Computed values

Ba₂OI₂ in Ibam, electron carriers by HSE06 with spin–orbit coupling -> highest power factor over relaxation time (300 K) 3.2 ×10¹⁰ W/(m K² s), highest power factor over relaxation time (600 K) 8.7 ×10¹⁰ W/(m K² s), highest power factor over relaxation time (900 K) 16 ×10¹⁰ W/(m K² s)
Cu₂ZnSiTe₂Se₂ in Fmm2, p-type carriers by r2SCAN with spin–orbit coupling (remark: The undoped crystal's own electrons and holes change the coefficient by 10 μV/K or more up to 10¹⁹ per cm³ at 600 K and up to 10¹⁹ at 900 K, and the second set's often at heavier doping and lower temperature too. Those values, of which some even have their sign reversed, hang on the gap, and on giving electrons and holes the same relaxation time. r2SCAN usually makes a gap too narrow. HSE06 gives these bands a gap of 0.85 eV) -> highest power factor over relaxation time (300 K) 14 ×10¹⁰ W/(m K² s), highest power factor over relaxation time (600 K) 37 ×10¹⁰ W/(m K² s), highest power factor over relaxation time (900 K) 59 ×10¹⁰ W/(m K² s)
Cs₂NaErF₆ in Fm3̄m, electron carriers by r2SCAN with spin–orbit coupling -> highest power factor over relaxation time (300 K) 2.8 ×10¹⁰ W/(m K² s), highest power factor over relaxation time (600 K) 7.7 ×10¹⁰ W/(m K² s), highest power factor over relaxation time (900 K) 14 ×10¹⁰ W/(m K² s)
hexagonal antiperovskite Ba₃SbN, p-type carriers by HSE06 with spin–orbit coupling -> highest power factor over relaxation time (300 K) 3.5 ×10¹⁰ W/(m K² s), highest power factor over relaxation time (600 K) 13 ×10¹⁰ W/(m K² s), highest power factor over relaxation time (900 K) 23 ×10¹⁰ W/(m K² s)
RbF·H₂O in Pnma, electron carriers by HSE06 with spin–orbit coupling -> highest power factor over relaxation time (300 K) 3.0 ×10¹⁰ W/(m K² s), highest power factor over relaxation time (600 K) 8.3 ×10¹⁰ W/(m K² s), highest power factor over relaxation time (900 K) 15 ×10¹⁰ W/(m K² s)
ordered In₀.₁₂₅Ga₀.₈₇₅As in F4̄3m, electron carriers by HSE06 with spin–orbit coupling -> highest power factor over relaxation time (with a coefficient of at least 100 microvolt per K, 300 K) 0.94 ×10¹⁰ W/(m K² s), highest power factor over relaxation time (with a coefficient of at least 100 microvolt per K, 600 K) 2.6 ×10¹⁰ W/(m K² s)
Sc₂Pt₃Si₂ in Pbam, electron carriers by HSE06 with spin–orbit coupling -> highest power factor over relaxation time (300 K) 0.35 ×10¹⁰ W/(m K² s), highest power factor over relaxation time (600 K) 0.63 ×10¹⁰ W/(m K² s), highest power factor over relaxation time (900 K) 0.42 ×10¹⁰ W/(m K² s)
Na₂Au in I4/mcm, electron carriers by r2SCAN with spin–orbit coupling (remark: The undoped crystal's own electrons and holes change the coefficient by 10 μV/K or more up to 10²¹ per cm³ at 300 K, up to 10²¹ at 600 K and up to 10²¹ at 900 K, and the second set's often at heavier doping and lower temperature too. Those values hang on the overlap, and on giving electrons and holes the same relaxation time. r2SCAN can close a real gap) -> highest power factor over relaxation time (300 K) 0.31 ×10¹⁰ W/(m K² s), highest power factor over relaxation time (600 K) 0.82 ×10¹⁰ W/(m K² s), highest power factor over relaxation time (900 K) 1.7 ×10¹⁰ W/(m K² s)
cubic Na₃Sb, p-type carriers by r2SCAN with spin–orbit coupling (remark: The undoped crystal's own electrons and holes change the coefficient by 10 μV/K or more up to 10¹⁸ per cm³ at 900 K, and the second set's often at heavier doping and lower temperature too. Those values hang on the gap, and on giving electrons and holes the same relaxation time. r2SCAN usually makes a gap too narrow. HSE06 gives these bands a gap of 0.96 eV) -> highest power factor over relaxation time (with a coefficient of at least 100 microvolt per K, 300 K) 9.7 ×10¹⁰ W/(m K² s)
CuAlTeS in Cc, electron carriers by r2SCAN with spin–orbit coupling -> highest power factor over relaxation time (300 K) 11 ×10¹⁰ W/(m K² s), highest power factor over relaxation time (600 K) 31 ×10¹⁰ W/(m K² s), highest power factor over relaxation time (900 K) 59 ×10¹⁰ W/(m K² s)
MgCd₂O₃ in Cmc2₁, p-type carriers by HSE06 with spin–orbit coupling -> highest power factor over relaxation time (300 K) 14 ×10¹⁰ W/(m K² s), highest power factor over relaxation time (600 K) 32 ×10¹⁰ W/(m K² s), highest power factor over relaxation time (900 K) 38 ×10¹⁰ W/(m K² s)
Ba₆BiP₃ in P2₁/m, electron carriers by r2SCAN with spin–orbit coupling (remark: The undoped crystal's own electrons and holes change the coefficient by 10 μV/K or more up to 10¹⁸ per cm³ at 600 K and up to 10¹⁹ at 900 K, and the second set's often at heavier doping and lower temperature too. Those values, of which some even have their sign reversed, hang on the gap, and on giving electrons and holes the same relaxation time. r2SCAN usually makes a gap too narrow. HSE06 gives these bands a gap of 0.78 eV) -> highest power factor over relaxation time (300 K) 7.6 ×10¹⁰ W/(m K² s), highest power factor over relaxation time (600 K) 13 ×10¹⁰ W/(m K² s), highest power factor over relaxation time (900 K) 14 ×10¹⁰ W/(m K² s)